Computed values

| Formula | System | Theory | Remark | Saddle-point energy with respect to the gaseous reactant [eV] |
|---|---|---|---|---|
| reaction (CH3)2NNH2* → N(CH3)2* + NH2* on Ru(0001) precovered with 0.6 cymene per nm² | 1.59 nm² cell, cymene: p-cymene | r²SCAN+rVV10//rev-vdW-DF2 | the same calculation in rev-vdW-DF2 missed its lab check on clean surfaces' barriers; any barrier to entering the layer is left out | -1.30 |
| dissociation of adsorbed (CH3)3CNH2 into adsorbed (CH3)3CNH and H on CH2CHCHCH2-precovered Mo(110) (1.8 CH2CHCHCH2 per nm²) | 1.12 nm² cell | optB88-vdW//rev-vdW-DF2 | the same calculation in rev-vdW-DF2 missed its lab check on clean surfaces' barriers; the layer has a lower arrangement that the search missed; any barrier to entering the layer is left out | -0.56 |